Simulation summary

[r2SCAN ΔSCF on r2SCAN+rVV10 geometries] Mo(110) with one threefold-site O atom per two top-layer Mo atoms (2×1 periodicity), surface Mo atom (bonded to H, O and 10 Mo; 1.2 Å below the adsorbate-free surface's top heavy atom) beside reacted H2S (split into SH (on Mo) and H (on Mo)), coverage 0.89 per nm² (remark: other products may be lower): Mo 3d5/2 binding energy (referenced to the Fermi level, calibrated to one measured line) = 228.08 eV, ΔBE(Mo 3d5/2) vs. the substrate peak = 0.18 eV, Mo 3d5/2 CLS in the initial-state approximation, relative to the substrate peak = 0.28 eV, final-state contribution to the Mo 3d5/2 core-level shift relative to the substrate peak = -0.10 eV